crystal & case & functional & remark & result \\
\hline
bulk Si (Fd-3m) containing O_Si defects at a site fraction of 1.56% (7.7×10²⁰ cm⁻³) & host at its undoped r2SCAN lattice constants, regularly spaced neutral dopants with local mm2 symmetry, without spin-orbit effects & r²SCAN & not checked against measurements & shift of the valence band edge on doping (aligned at the host's cores) -0.089 eV; spectral weight kept by the valence band edge 80 %; share of the valence band edge on O 1.2 %; shift of the conduction band edge on doping (aligned at the host's cores) 0.024 eV; spectral weight kept by the conduction band edge 83 %; share of the conduction band edge on O 1.2 % \\
bulk Ge (Fd-3m) containing Se_Ge defects at a site fraction of 0.781% (3.4×10²⁰ cm⁻³) & periodic arrangement of neutral dopant atoms, undoped bulk r2SCAN cell dimensions, without spin-orbit coupling, E$_{CBM}$ evaluated at L & LAK on r2SCAN geometries & not checked against measurements; its carriers are neither clearly free nor bound & shift of the valence band edge on doping (aligned at the host's cores) -0.049 eV; spectral weight kept by the valence band edge 98 %; share of the valence band edge on Se 0.8 %; spin splitting of the valence band edge (minority minus majority) 0.000 eV; shift of the conduction band edge on doping (aligned at the host's cores) -0.035 eV; spectral weight kept by the conduction band edge 89 % \\
2H-MoTe2 (P63/mmc) with Os on 4.17% of the Mo sites (5.4×10²⁰ cm⁻³) & bulk layered crystal, periodic array of neutral dopants, at the undoped r2SCAN+rVV10 lattice, site symmetry mm2, no spin-orbit coupling & TASK on r2SCAN+rVV10 geometries & not checked against measurements & shift of the valence band edge on doping (aligned at the host's cores) -0.054 eV; spectral weight kept by the valence band edge 91 %; share of the valence band edge on Os 3.1 %; shift of the conduction band edge on doping (aligned at the host's cores) -0.018 eV; spectral weight kept by the conduction band edge 50 %; share of the conduction band edge on Os 2.5 % \\
bulk CdTe (F-43m) in which 1.56% of the tellurium sites are occupied by phosphorus (impurity density 2.3×10²⁰ cm⁻³) & neutral dopant repeated periodically, cell clamped at the dopant-free r2SCAN+rVV10 lattice, SO coupling ignored & r²SCAN & not checked against measurements & shift of the valence band edge on doping (aligned at the host's cores) 0.033 eV; spectral weight kept by the valence band edge 96 %; share of the valence band edge on P 2.9 %; shift of the conduction band edge on doping (aligned at the host's cores) 0.011 eV; spectral weight kept by the conduction band edge 100 %; share of the conduction band edge on P 0.8 % \\
crystalline GaP (F-43m) containing 6.25 Ge_P impurities per hundred P sites (1.5×10²¹ cm⁻³) & periodically doped with neutral impurities, r2SCAN cell parameters from before doping, excluding SOC & LAK on r2SCAN geometries & not checked against measurements & shift of the valence band edge on doping (aligned at the host's cores) 0.351 eV; spectral weight kept by the valence band edge 82 %; share of the valence band edge on Ge 14 %; shift of the conduction band edge on doping (aligned at the host's cores) 0.094 eV; spectral weight kept by the conduction band edge 98 %; share of the conduction band edge on Ge 1.4 % \\
SiC (polytype 4H, P63mc) with 3.8×10²⁰ cm⁻³ of Al impurities at 0.781% occupancy of the C sublattice & periodically repeated neutral dopants, k site coordinated by 4 Si, r2SCAN lattice constants of the pristine host, site symmetry 3m, no SOC & r²SCAN & not checked against measurements; another form is close in energy, and other methods may prefer it & shift of the valence band edge on doping (aligned at the host's cores) -0.042 eV; spectral weight kept by the valence band edge 87 %; share of the valence band edge on Al 0.2 %; spin splitting of the valence band edge (minority minus majority) 0.004 eV; shift of the conduction band edge on doping (aligned at the host's cores) 0.017 eV; spectral weight kept by the conduction band edge 98 % \\
tantalum-doped Ga$_{2}$O$_{3}$ in the α (R-3c) phase (Ta on 6.25% of Ga sites, 2.6×10²¹ Ta atoms per cm³) & periodically doped with neutral impurities, r2SCAN cell parameters from before doping, excluding SOC & LAK on r2SCAN geometries & not checked against measurements; dopant states pin the Fermi level, so the carrier count is an estimate & shift of the valence band edge on doping (aligned at the host's cores) -0.099 eV; spectral weight kept by the valence band edge 94 %; share of the valence band edge on Ta 0.2 %; spin splitting of the valence band edge (minority minus majority) 0.013 eV; shift of the conduction band edge on doping (aligned at the host's cores) 0.158 eV; spectral weight kept by the conduction band edge 96 % \\
heavily carbon-doped AlN (P63mc, 2.78% of the aluminum replaced, 1.3×10²¹ dopant atoms/cm³) & neutral dopants in periodic images, cell of undoped host at r2SCAN, C$_{s}$, no SOC & LAK on r2SCAN geometries & not checked against measurements & shift of the valence band edge on doping (aligned at the host's cores) 0.048 eV; spectral weight kept by the valence band edge 80 %; share of the valence band edge on C 0.1 %; spin splitting of the valence band edge (minority minus majority) 0.004 eV \\